DFT results

Formula & Symmetry & Theory & Formation energy [eV per atom] \\
\hline
germanium tetrachloride (GeCl$_4$) & I$\bar{4}$3m & r2SCAN+D4 & -1.12 \\
Bi2Al2Cr2O9 & P2 & DFT (r2SCAN) & -2.28 \\
Sr2AsF & R-3m & DFT (r2SCAN) & -2.22 \\
cobalt metaborate (CoB$_2$O$_4$) & I$\bar{4}$ & r2SCAN+U & -2.26 \\
Ir2 K1 O6 Sc1 & C2/m & DFT (r2SCAN) & -1.70 \\
Lu1 Pa2 Pt5 Sc2 & Cmcm & DFT (r2SCAN) & -1.20 \\
lithium hexafluorostannate (Li$_2$SnF$_6$) & P$\bar{3}$1m & r2SCAN+rVV10 & -3.03 \\
La2 Pt1 & R$\bar{3}$m & DFT (r2SCAN) & -0.85 \\